Calculated properties

[PBEsol on HSE06 geometries] rutile SnO2, gallium incorporated on the tin sublattice next to zinc incorporated on the tin sublattice (Ga_Sn–Zn_Sn), charge -2, spin 1/2, about Cs symmetry, nucleus: Sn with 6 O at 1.99 to 2.11 Å, 3.71 Å from the atom with the most spin (remark: the isotropic part lacks core polarization): isotropic ¹¹⁹Sn hyperfine coupling a = 25.3 MHz, axial ¹¹⁹Sn hyperfine coupling b (A∥ = a + 2b) = -0.41 MHz